Formula; Symmetry; System; Functional; Remark; Surface energy [J/m2]
Au3In; Pmmn, #59; (100)-oriented surface, 9.4 Å film; PET-OMat-S (machine-learned potential); -; 0.56
Li2GeO3; Cmc21; (100) surface, 14.4 Å film; MACE-MPA-0+D3(BJ) (machine-learned potential); -; 0.89
MgSiO3; C2/m; (100) surface, 5.2 Å film; GGA-PBE; -; 0.88
CoFeSi4; R-3m, #166; (11-20)-oriented surface, 3.8 Å film; MACE-MPA-0 (machine-learned potential); -; 1.54
As4Ru; P21/c, #14; (010)-oriented surface, 5.1 Å film; GGA-PBE; -; 0.64
Al3PSb2; Imm2, #44; (100)-oriented surface, 10.5 Å film; GGA-PBEsol; -; 0.67
zinc-blende InSb; F-43m; (110) surface, 11.7 Å film; GGA-PBE; -; 0.36
AlCu; P-6m2; (11-20) surface, 7.0 Å film; GGA-PBE; -; 1.06
ordered Mg0.5Zn0.5S0.75Se0.25; P3m1, #156; (11-20)-oriented surface, 3.9 Å film; WC; -; 0.47
ordered Mg0.5Cd0.5S; R3m, #160; (11-20)-oriented surface, 8.1 Å film; SevenNet-0+D3(BJ) (machine-learned potential); -; 0.70
ZrSiO4; I41/amd; (110) surface, 7.0 Å film; GGA-PBE; doubtful: it includes the strain energy of another functional's geometry; 1.09
ordered Ga0.25Al0.75As; Cm, #8; (010)-oriented surface, 4.0 Å film; SevenNet-l3i5 (machine-learned potential); -; 0.52
TiSi; Cmmm; (100) surface, 5.4 Å film; GGA-PBEsol; -; 1.82
AsSiTa; P4/nmm, #129; (100)-oriented surface, 5.2 Å film; DFT-LDA; doubtful: it includes the strain energy of another functional's geometry; 2.34
Al2Cu3Ni3; R-3m, #166; (11-20)-oriented surface, 6.1 Å film; GGA-PBE; -; 1.62
HfVO4; P21/c; (001) surface, 15.3 Å film; GGA-PBEsol; -; 1.08